Calculated properties

Formula; Space group; Case; Theory; Remark; Result
HfSi₃O₈; C2; lattice fixed to that of GeSi₃O₈; HSE06@PBE; -; computed minimum vertical band gap 7.128 eV
Sr₂ZrPbO₆; P4/m; lattice fixed to that of Sr₂ZrSnO₆; PBEsol; -; "mean distance to the closest neighbouring atom 2.159 angstrom; mean distance between the lead site and the 6 closest atoms 2.110 angstrom"
SiSn; Pm3̄m; -; PBEsol; -; volume 20.4 Å^3/atom
Ge₂Al₂Te₅; P3̄m1; -; HSE03; -; computed bandgap 0.00 eV
CdHgI4; P-4m2; -0.75% biaxial strain in the (001) plane; PBE+D3(BJ); without LO-TO splitting; highest-frequency Γ mode without LO–TO splitting 162 cm⁻¹
BiSb₃Se₆; R3m; -; PBE+D3(BJ); -; volume 26.7 Å^3/atom
AuInSSe; R3m; -; LDA; -; "DOS near E_F (about ±0.2 eV) 0.510 states/eV per atom; average Fermi velocity 5.439 10⁵ m/s"
TaNbN₂; P6̄m2; -; PBEsol; -; lowest Γ-point phonon frequency excluding acoustic modes (imaginary reported as negative) 149.6 cm⁻¹